Computed values

Q: What does r²SCAN+rVV10//rev-vdW-DF2 give for the reaction NH2* → NH* + H* on Co(0001) (remark: not checked against measurements)?
A: The Δ_rE for separately adsorbed species is -0.31 eV.

Q: What does optB88-vdW//rev-vdW-DF2 give for the step in which adsorbed CH2CHCH2 and adsorbed O react to give adsorbed CH2CCH2 and adsorbed OH on Mo(321) (remark: not checked against measurements)?
A: The Δ_rE for separately adsorbed species is 0.81 eV.